First-principles data

Compound, Space group, Case, Method, Result
RhPtAl₂, "P4/mmm, no. 123", -, LDA (VWN), density of states within about 0.2 eV of the Fermi energy 0.390 states/eV per atom; avg. Fermi velocity v_F 5.938 10⁵ m/s
Ta₂NbW₂C₅, "R-3m, no. 166", at a pressure of 10 GPa, PBE, density of states within about 0.2 eV of the Fermi energy 0.313 states/eV per atom
CSi₃, "P3m1, no. 156", uniaxial strain ε = +1.2% along [0001], PBEsol, "density of states within about 0.2 eV of the Fermi energy 0.264 states/eV per atom; avg. Fermi velocity v_F 6.190 10⁵ m/s; σ (uniaxial, tension positive) 2.158 GPa"
Rh₃Cu₃Sn₂, "R-3m, no. 166", -, PBEsol, density of states within about 0.2 eV of the Fermi energy 0.659 states/eV per atom